We ran HSE06 hybrid DFT on cubic PbVO3 (Pm-3m) and found that its largest spin moment on one atom is 1.156 μB. We ran GLLB-SC on a two-dimensional crystal of WMoO4 and found that its electron effective mass is 0.46 m_e. When hexagonal GST147 (P-3m1, no. 164) (biaxial ε_∥ = +3%, (0001) plane) is calculated with rev-vdW-DF2, the energy relative to the unstrained cell is 11.41 meV/atom and the mean in-plane stress, positive in tension is 1.902 GPa. When RuFe (R-3m, no. 166) is calculated with WC (remark: not the ground state), the magnetic moment is 0.94 μB/atom.